Within PET-OMAD-S (machine-learned potential), ordered W₀.₆Mo₀.₄Si₂ [C2/m, monoclinic] (-0.5% uniaxial strain along [001]) is found to have an energy relative to the unstrained cell of 0.363 meV/atom and a uniaxial stress, positive in tension of -1.788 GPa.
ordered Ga₀.₇₅Al₀.₂₅P₀.₅As₀.₅ [Cm, monoclinic] was studied in vdW-DF-C09, where its volume equals 22.0 Å³ per atom.
InNTi₂ MAX phase (-1.5% uniaxial strain along [0001]) was studied in DFT-PBEsol, where its calculated band gap equals 0.00 eV. When unstrained InNTi2 (Cr2AlC type, P63/mmc) is measured, the band gap is 0 eV (a metal, no gap).
HfMg₂O₆Si [R3, rhombohedral] was studied in SevenNet-0 (machine-learned potential), where its bulk modulus equals 155 GPa.